{"compound": "reaction GaFCl⁺(g) → GaF⁺(g) + Cl(g)", "method": "ωB97M-V//ωB97X-D3(BJ)", "remark": "not checked against measurements", "D(0 K) [eV]": 3.79}
{"compound": "polar orthorhombic (Pca21) HfO2 with La on 6.25% of the cation sites and Nb on 6.25% of the cation sites", "system": "stress-free, one quasi-random Hf28La2Nb2O64 cell, uniform polarization reversal with the polar and spacer layers swapping roles", "method": "r2SCAN", "remark": "not checked against measurements; another path to the same state is lower", "polarisation switching barrier [meV per formula unit]": 42.0}
{"compound": "orthorhombic RhSi (111)", "space_group": "Pnma", "system": "outer planes as cut: Rh/Si2/Rh/Si at depths of 0.0/0.1/0.3/0.4 Å, axes: 5.6 × 3.1 × 6.4 Å", "method": "r²SCAN+rVV10//rev-vdW-DF2", "remark": "not checked against measurements", "E_surf [J m⁻²]": 2.5}
{"compound": "amorphous InGaZnO4 (cooled at 270 K/ps)", "system": "O atom (bonded to 1 In, 1 Ga and 1 Zn at 1.87 to 2.11 Å), defect-free, quenched sample 5", "method": "LAK on r²SCAN geometries", "remark": "such values missed their lab check; a learned potential made the glass", "electric quadrupole coupling constant C_Q of the O-17 nucleus [MHz]": 5.99}
{"compound": "SiI4/hydroxylated m-HfO2(-111), OH density 2.3 nm⁻² terminal and 2.3 nm⁻² bridging", "system": "adsorbed without dissociation, 0.76/nm²", "method": "HSE06-D3//r²SCAN+rVV10", "remark": "not checked against measurements; partly dissociated, with a bond stretched by over 18%; at best metastable, as a reacted form is lower in r2SCAN+rVV10", "adsorption energy, defined as E(adsorbate/surface) − E(surface) − E(free adsorbate) [eV]": -1.84}
{"compound": "β-Ga2O3 (C2/m) with Ta on 2.5% of the Ga sites (9.5×10²⁰ cm⁻³)", "system": "periodic array of neutral dopants, site beside 6 O, at the undoped r2SCAN lattice, no spin-orbit coupling", "method": "LAK on r²SCAN geometries", "remark": "the same calculation in HSE06 missed its lab check", "Burstein–Moss shift of the undoped host at the same electron concentration in the rigid-band approximation [eV]": 1.027, "Drude effective mass of the dopant-free host with as many conduction electrons, modelled with rigid bands [m0]": 0.427, "rigid-band unscreened plasma energy of the pristine host at equal electron density [eV]": 1.75}
{"compound": "H atom loss from gaseous SiH3(NiPr2) to form SiH2(NiPr2)", "method": "ωB97M-V//ωB97X-D3(BJ)", "remark": "not checked against measurements", "BDE(0 K) [eV]": 3.80}
{"compound": "single gas-phase pair of neutral Hg and Bi atoms", "system": "head-on approach along the lowest potential curve found, at the stated c.m. energy", "method": "scalar-relativistic ωB97M-V", "remark": "not checked against measurements; lacks spin-orbit coupling, which matters here", "turning-point distance for a collision energy of 1 eV [Å]": 2.433, "turning-point distance for a collision energy of 3 eV [Å]": 2.167, "turning-point distance for a collision energy of 10 eV [Å]": 1.887, "turning-point distance for a collision energy of 30 eV [Å]": 1.625, "turning-point distance for a collision energy of 100 eV [Å]": 1.339}
{"compound": "Mg-doped GaAs (F-43m, 8.1×10²⁰ cm⁻³, 3.7% of Ga sites substituted)", "system": "periodic neutral impurities, r2SCAN lattice of the undoped host, spin-orbit coupling neglected", "method": "r2SCAN", "remark": "not checked against measurements", "free holes per dopant": 1}
{"compound": "a-In–Ga–Zn–O with cation ratio In:Ga:Zn = 1:3:6", "system": "O atom (neighbours Zn at 1.93 Å (which has 4 O), Zn at 2.03 Å (4 O), In at 2.17 Å (5 O), In at 2.29 Å (4 O); 2.9 Å from the defect) at an O vacancy (charge +1; the missing O was bonded to 1 In and 2 Zn; nearest metals In at 2.0 Å, Zn at 2.5 Å, Zn at 2.9 Å, Zn at 2.9 Å and Zn at 3.0 Å)", "method": "LAK on r²SCAN geometries", "remark": "not checked against measurements; a learned potential made the glass; it may ionize in a larger cell; this form is never the stable one in HSE06", "Fermi contact coupling A_iso of ¹⁷O [MHz]": -78.9, "¹⁷O hyperfine tensor eigenvalue closest to zero [MHz]": -72.2, "intermediate-magnitude principal value of the ¹⁷O hyperfine tensor [MHz]": -72.8, "¹⁷O HFC tensor principal value of greatest magnitude [MHz]": -91.7}
{"compound": "reaction Rh(cyclo[CH2CHCHCHCHCH])(EtCp)* → Rh(EtCp)* + cyclo[CH2CHCHCHCHCH]* on Rh(211)", "method": "rev-vdW-DF2", "Rh-C bond length in the transition state (breaking bond) [Å]": 3.18, "modulus of the imaginary harmonic frequency of the transition structure on a rigid slab [1/cm]": 92, "Bader charge on the adsorbate in the transition state (net) [e]": -0.19, "zero-point energy correction to the forward activation energy [eV]": -0.01}
{"compound": "hexagonal Zr", "space_group": "P63/mmc", "system": "Ta diffusing by the vacancy mechanism, Zr-site substitutional–vacancy pair, vacancy also on the Zr site", "method": "RPBE on r²SCAN geometries", "remark": "the same calculation in r2SCAN missed its lab check on differences between solutes", "E_a for diffusion, equilibrium c_v [eV]": 2.90, "diffusion activation energy at constant vacancy concentration [eV]": 0.85}
{"compound": "a free-standing (001) film of 6 cation layers cut from monoclinic (P21/c) Hf0.5Zr0.5O2", "system": "Hf and Zr in alternate planes, with 1 HCl taken up on each face per 27 Å² cell", "method": "r²SCAN on r²SCAN+rVV10 geometries", "remark": "not checked against measurements", "E_surf (mean of both faces, relative to the crystal and free HCl at 0 K) [J m⁻²]": 0.5, "total energy referenced to the bulk monoclinic (P21/c) crystal and isolated HCl molecules at T = 0 K [meV per cation]": 131.6, "energy of the parent bulk crystal relative to the bulk monoclinic (P21/c) phase [meV per cation]": 0.3, "average adsorption energy E_ads per HCl molecule, referenced to the clean slab (negative if favourable) [eV]": -1.985}
{"compound": "amorphous phase of GeO2", "method": "HSE06 on r²SCAN+rVV10 cells", "remark": "a learned potential made the glass", "theoretical E_g (tail states included) [eV]": 5.33}
{"compound": "SiO2(101) surface (α-cristobalite) bearing 4.9 OH/nm² as single silanols", "system": "reaction O-SiMe3* + H → O-SiMe2(CH2)* + H2 (hydrogen abstraction by a radical; following O-H* + SiMe3(NMe2) → O-SiMe3* + HNMe2; the grafted Si is bonded to one O of the surface), surface cell area 1.63 nm²", "method": "r²SCAN+rVV10", "d(H–H) at the TS (bond formed) [Å]": 0.94, "TS bond length of the C–H bond that is cleaved [Å]": 1.35, "ν_i(TS), lower bound [1/cm]": 1186}
{"compound": "tetragonal (P42/nmc) Hf0.5Zr0.5O2 with Ce on 12.5% of the cation sites", "system": "clamped to the polar phase's (001) plane at -2% biaxial strain, in its own lowest orientation, one quasi-random Hf14Zr14Ce4O64 cell", "method": "LDA", "remark": "not checked against measurements", "smallest pseudocubic lattice constant [Å]": 4.949, "intermediate-length cell edge in the pseudocubic setting [Å]": 5.125, "longest pseudocubic lattice constant [Å]": 5.151}
{"compound": "gaseous CuCl(py)⁻", "system": "doublet, anion of: chloro(pyridine)copper", "method": "ωB97X-D3(BJ)", "distance between the copper and chlorine atoms [Å]": 2.135, "distance between the copper and nitrogen atoms [Å]": 1.889, "angle Cl-Cu-N [°]": 180}
{"compound": "clean AlN(11-20) surface", "system": "reaction NH3(g) → NH2* + H* (dissociative adsorption; NH2 goes to the Al atom and H to the N atom) at two bonded surface atoms (bare Al and bare N), surface cell area 1.07 nm²", "method": "HSE06-D3(BJ)//r²SCAN+rVV10", "remark": "not checked against measurements", "E_ads of the unreacted molecule (negative = bound) [eV]": -2.01, "ΔE_rxn from the separated reactants to the product [eV]": -1.62}
{"compound": "InMe2(OiPr) adsorbed on hydroxylated α-Al2O3(0001), with 15.3 bridging OH per nm²", "system": "adsorbed without dissociation, 0.73/nm²", "method": "r²SCAN+rVV10", "shortest bond length between an In atom of the adsorbate and an O atom of the surface [Å]": 2.25, "smallest H-acceptor separation among surface-donated O-H···O hydrogen bonds [Å]": 1.65, "maximum adsorption-induced In–O bond length change [Å]": 0.101, "maximum adsorption-induced In–C bond length change [Å]": 0.028}
{"compound": "gas-phase reaction SiH2Me2 + NH3 → SiH2Me(NH2) + CH4", "method": "transition-state theory on CCSD(T)//PBE0-D3(BJ)", "remark": "not checked against measurements; the barrier from the reactants' complex may be much higher", "log10 of the pseudo-first-order rate coefficient (s⁻¹) at 200 °C under 100 Pa of the co-reactant": -20.6, "log10 of the pseudo-first-order rate coefficient (s⁻¹) at 300 °C under 100 Pa of the co-reactant": -16.4, "log10 of the pseudo-first-order rate coefficient (s⁻¹) at 400 °C under 100 Pa of the co-reactant": -13.5}
{"compound": "fluorinated (111)-oriented bixbyite In2O3 surface with 3.4 μ-F per nm²", "system": "surface In atom (bonded to 5 O; 1.2 Å below the surface's top heavy atom; one of 3 alike)", "method": "PBEsol ΔSCF on r²SCAN+rVV10 geometries", "remark": "its lab check passed, but had no case like this", "ΔBE(In 3d5/2) vs. the substrate peak [eV]": 0.19}
{"compound": "CH3(ads) on (Al,Sc)-terminated Al3Sc(111) with preadsorbed Al (13.8 nm⁻²)", "system": "1.16 nm² surface supercell", "method": "rev-vdW-DF2", "closest C(ads)–Al(surf) contact [Å]": 2.02, "C–H bond length in the adsorbate [Å]": 1.10}
{"compound": "a free-standing (001) film of 6 cation layers cut from polar orthorhombic (Pca21) ZrO2", "system": "polar axis c, with 1 NH3 taken up on each face per 27 Å² cell, faces named by its polarization as cut", "method": "PBEsol on r²SCAN+rVV10 geometries", "remark": "not checked against measurements; the film left that phase as it relaxed, and what it became depends on the search", "surface excess energy per unit area relative to the parent crystal and gaseous NH3 at 0 K, averaged over both sides [J m⁻²]": 0.692, "total energy referenced to the bulk monoclinic (P21/c) crystal and isolated NH3 molecules at T = 0 K [meV per cation]": 244.4}
{"compound": "gaseous PH2(tBu)", "system": "name: (tert-butyl)phosphine", "method": "ωB97M-V without VV10//ωB97X-D3(BJ)", "remark": "not checked against measurements", "average static electronic dipole polarizability [Å³]": 11.8}
{"compound": "gas-phase dissociative electron attachment e⁻ + Mo(NtBu)2(NH2) → Mo(NtBu)(NH2)⁻ + NtBu", "method": "B2GP-PLYP-D3(BJ)//ωB97X-D3(BJ)", "remark": "not checked against measurements; spin-contaminated", "thermochemical onset at 0 K [eV]": 4.43}
{"compound": "zinc-blende AlAs", "space_group": "F-43m", "system": "interstitial Pd", "method": "r²SCAN with HSE06 band edges", "remark": "a lower state may be missing; such peaks were too low in GaN", "E_em (radiative e⁻ capture, initial charge +1) [eV]": 1.43}
{"compound": "dissociation of adsorbed CH3CH2CHCH2 into adsorbed CH3CHCHCH2 and H on Ru(0001)", "method": "RPBE//rev-vdW-DF2", "activation energy from the adsorbed reactant [eV]": 0.45, "transition-state energy relative to the gas-phase reactant [eV]": 0.17}
{"compound": "hcp Zn", "space_group": "P63/mmc", "method": "r²SCAN+SOC", "remark": "not checked against measurements", "product of bulk resistivity and electron mean free path for current along a, with constant mean free path [×10⁻¹⁶ Ω m²]": 10.4, "ρλ along the c axis at constant λ [×10⁻¹⁶ Ω m²]": 7.97, "direction-averaged ρ₀λ product (constant mean free path approximation) [×10⁻¹⁶ Ω m²]": 9.44}
{"compound": "a-In–Ga–Zn–O with cation ratio In:Ga:Zn = 3:1:1", "system": "O atom (neighbours Ga at 1.97 Å (which has 5 O), Zn at 1.98 Å (4 O), Zn at 2.10 Å (5 O), In at 2.15 Å (4 O); 3.22 Å from the defect) at an O vacancy holding one H (charge 0; as H on metal; the missing O was bonded to 3 In; nearest metals In at 1.9 Å, In at 2.1 Å, In at 2.5 Å, Zn at 2.6 Å and In at 3.6 Å)", "method": "r2SCAN", "remark": "not checked against measurements; a learned potential made the glass; this form is never the stable one in HSE06", "Fermi contact coupling A_iso of ¹⁷O [MHz]": -33.3, "¹⁷O hyperfine tensor eigenvalue closest to zero [MHz]": -17.1, "intermediate-magnitude principal value of the ¹⁷O hyperfine tensor [MHz]": -17.2, "¹⁷O HFC tensor principal value of greatest magnitude [MHz]": -65.6}
{"compound": "surface reaction iPr-amd(ads) + H2O(ads) → HiPr-amd(ads) + OH(ads) on Cu(111)", "system": "HiPr-amd: N,N'-diisopropylacetamidine, iPr-amd: N,N'-diisopropylacetamidinate", "method": "harmonic transition-state theory on RPBE//rev-vdW-DF2", "log10 k_fwd (s⁻¹ per site, unit coverages) at 200 °C": 7.4, "log10 k_fwd (s⁻¹ per site, unit coverages) at 300 °C": 8.0, "log10 k_fwd (s⁻¹ per site, unit coverages) at 400 °C": 8.4, "log10(k_rev/s⁻¹) at 300 °C, per site at unit coverages": 7.4}
{"compound": "CCCCC adsorbed on the Al/Ir-terminated IrAl(110) surface", "method": "r²SCAN+rVV10//rev-vdW-DF2", "remark": "the same calculation in rev-vdW-DF2 missed its lab check", "formation energy relative to CH4(g) and H2(g) [eV]": 10.54}
{"compound": "In-Zn-O in the amorphous phase (In:Zn at. ratio 2:1)", "system": "In atom (bonded to 6 O at 2.05 to 2.39 Å), quenched sample no. 1, free of defects", "method": "LAK on r²SCAN geometries", "remark": "such values missed their lab check, which had only other elements; a learned potential made the glass", "¹¹⁵In quadrupole coupling C_Q (eQV_zz/h) [MHz]": -290}